First-principles data

Q: What does HSEsol give for CrIrTa2 (P4/mmm)?
A: The electronic density of states near the Fermi level (within about 0.2 eV) is 0.497 states/eV per atom and the avg. Fermi velocity vF is 4.350 10⁵ m/s.

Task: estimate the r²SCAN+SOC result for AsCa2Sb2 (Immm).
Answer: electronic density of states near the Fermi level (within about 0.2 eV) 0.258 states/eV per atom

Q: What does PBEsol+SOC give for D0a MoNi3?
A: The electronic density of states near the Fermi level (within about 0.2 eV) is 0.783 states/eV per atom.

Q: What does HSE06 give for AgAlMg (Cmcm)?
A: The electronic density of states near the Fermi level (within about 0.2 eV) is 0.257 states/eV per atom.

Q: What does r²SCAN+rVV10 give for Ag3CuIn2 (P2/m)?
A: The electronic density of states near the Fermi level (within about 0.2 eV) is 0.283 states/eV per atom.

Task: estimate the HISS result for CoMnNiSn (F-43m) (constrained to the MnCoNiAl lattice).
Answer: electronic density of states near the Fermi level (within about 0.2 eV) 0.111 states/eV per atom, spin polarization near EF 85.59 % and highest spin magnetic moment among all atomic sites 4.056 μB

Task: estimate the PBEsol result for SrRuIrSe6 (P312).
Answer: electronic density of states near the Fermi level (within about 0.2 eV) 0.461 states/eV per atom

Q: What does r2SCAN give for Cu4SnZr (F-43m)?
A: The electronic density of states near the Fermi level (within about 0.2 eV) is 0.871 states/eV per atom.

Task: estimate the PBEsol result for PdNiSn (P42/mmc).
Answer: electronic density of states near the Fermi level (within about 0.2 eV) 0.550 states/eV per atom, Hill shear modulus 42.91 GPa, Young's modulus (Voigt–Reuss–Hill average) 116.7 GPa, C11 225.2 GPa, C12 45.65 GPa and C13 130.1 GPa

Task: estimate the optB88-vdW result for Nb3Sb (Pm-3n) (+2.4% biaxial strain in the (110) plane).
Answer: electronic density of states near the Fermi level (within about 0.2 eV) 0.643 states/eV per atom, strain energy per atom 16.43 meV per atom and average in-plane stress (tensile positive) 5.633 GPa

Q: What does HSE03 give for Al4NAs3 (Pmm2) (on the lattice of Ga4NAs3)?
A: The electronic density of states near the Fermi level (within about 0.2 eV) is 0.015 states/eV per atom.

Q: What does r2SCAN give for AuBa2 (P-3m1) (strained +4.5% in shear between [11-20] and [0001])?
A: The electronic density of states near the Fermi level (within about 0.2 eV) is 0.836 states/eV per atom, the avg. Fermi velocity vF is 4.225 10⁵ m/s, the strain energy per atom is 1.257 meV per atom and the shearing stress (τ) is 0.178 GPa.